Simulation summary

We ran r2SCAN on the pair of off-center substitutional F atoms on Ru sites in hexagonal elemental ruthenium (P63/mmc) (96-site supercell, inequivalent F pair at 2.34 Å on lattice sites 2.65 Å apart, no neighbours of the host in common, 2 and 3 Ru neighbours) and found that its F displacement from the ideal lattice site (smaller of 2 distinct values) is 0.79 Å and its off-center displacement of F (higher of 2 different values) is 1.02 Å.